We ran r²SCAN on BaMgAl4CSe6 [F-43m] and found that its volume is 23 Å³ per atom. We ran r²SCAN on HfPd7 [Fm-3m, #225] and found that its shear modulus is 61 GPa and its Young's modulus is 164 GPa. We ran r²SCAN on Ta9C2N7(10-14) surface [R-3m, #166] and found that its work function is 4.0 eV. We ran HSE on Gd6AcSc7O14 [R-3] and found that its calculated band gap is 0.8 eV.